{"compound": "α-cristobalite SiO2(101) surface with a coverage of 4.9 F/nm²", "system": "etch step (*O)2SiF2 + CF3(g) → (*O)SiF2(CF3) + *O• (CF3• breaking the Si-O back bond, from the Si side; once the site has reacted with 1 HF), simulation box with 1.63 nm² in-plane area", "method": "HSE06-D3(BJ)//r2SCAN+rVV10", "remark": "its electronic state is in doubt", "calculated E_gap (thin slab, incl. surface states, TS) [eV]": 1.43}